DFT results

Calculations on Ga5As3Te3 [Pmm2] with HSE06 with spin-orbit coupling yield a linear coefficient of the conduction edge's spin splitting in HSE06 of 1.611 eV Å, an overall share of the conduction edge's spins on one axis in HSE06 of 89 %, an excess of the least direct gap over the band gap with spin-orbit coupling in HSE06 of 0.01 eV, an overall share of the valence edge's spins on one axis in HSE06 of 78 %, a valley splitting of the valence edge in HSE06 of 0.000 meV and a share of Rashba's pattern in the conduction edge's spins in HSE06 of 24 %.